Calculated properties

Q: What does DD-PBE0 on HSE06 geometries give for a defect pair of iron in an interstitial position and hydrogen in an interstitial position (Fe_i–H_i) in c-silicon (charge +1, spin 1, about Cs symmetry, nucleus: Fe with 9 Si at 2.30 to 2.83 Å, part of the defect and with the most spin) (remark: transition-metal guests' couplings missed their lab check; the orbital term is left out, and may be large)?
A: The A_iso(⁵⁷Fe) is -14.8 MHz and the b(⁵⁷Fe) in A∥ = a + 2b is -3.45 MHz.